compound & space group & case & method & remark & result & experiment \\
\hline
eta-N₂Ti₃ & - & - & r2SCAN & - & lattice parameter a 2.997 angstrom; c-axis length 21.50 angstrom; mass per unit volume 5.113 g/cm^3; avg. NN distance r_NN 2.089 angstrom; distance from nitrogen to the closest atom in its first coordination shell 2.079 angstrom; maximum first-shell N–neighbour separation r_max 2.128 angstrom & - \\
CuLaPdY & Amm2 & - & r2SCAN+SOC & - & average volume per atom 23.7 Å3/atom & - \\
Sc4La & I4/m & - & PBEsol & - & average volume per atom 25.5 Å3/atom & - \\
CSi₃ & Cmcm & - & PBEsol & - & bulk elastic modulus 109 GPa & - \\
Na2Pt3Te4 & Fmmm & - & PBEsol & - & enthalpy of formation -0.42 eV/atom & - \\
GaIn₄Sb₅ & Imm2 & - & TPSSh & - & calculated bandgap 0.15 eV & Ga0.2In0.8Sb (alloy, F-43m): band gap 0.23 eV (polycrystal, 300 K, electrical and optical) \\
AlBaPdSi₂ & I4mm & - & PET-OMAD-S (machine-learned potential) & without LO-TO splitting & top zone-centre optical mode 295 cm^-1 & - \\
PbMg4Te2Se3 & Cm & - & rev-vdW-DF2 & - & electron effective mass 0.74 m_0 & - \\
Cl₅CsIn₄ & I4/m & - & r2SCAN & - & enthalpy of formation -1.17 eV/atom & - \\
Ba₂NaO₃ & Immm & - & r2SCAN & - & density of states within about 0.4 eV of the Fermi energy 1.377 states/eV per atom & - \\
BaCu₂SeSiTe₃ & Cm & - & SevenNet-l3i5 (machine-learned potential) & - & enthalpy of formation -0.52 eV/atom & - \\
HgMgO₂ & R3̄m & +2.4% [0001] uniaxial strain, lateral dimensions fixed & HSE06 & - & calculated E_g^dir 3.536 eV & - \\
Ge₃Y & Cmcm & uniaxially strained by -2% along [010] & PBEsol & - & average volume per atom 19.8 Å3/atom & - \\
Al₅As₃P₂ & C2 & - & PBEsol & - & static ε_r 11.1 & - \\
Al₃InS₄Se₂ & Cm & - & LDA & - & electron effective mass 0.30 m_0 & - \\
MgO₆S₂Zn₇ & P3m1 & - & r2SCAN & - & average volume per atom 13.5 Å3/atom & - \\